Calculated properties

## clean (001) face of TiSi$_{2}$ in the C54 structure, surface Si atom (bonded to 4 Ti and 2 Si, and to 2 C and Co of the adsorbate; level with the adsorbate-free surface's top heavy atom) beside intact adsorbed dicobalt hexacarbonyl tert-butylacetylene, coverage 0.64 per nm²
r2SCAN+rVV10 results
remark: the thin slab distorts; the surface is metastable, as it has a lower form; partly dissociated, with a bond stretched by over 18%
bond length Si-Co (to the adsorbate): 2.35 Å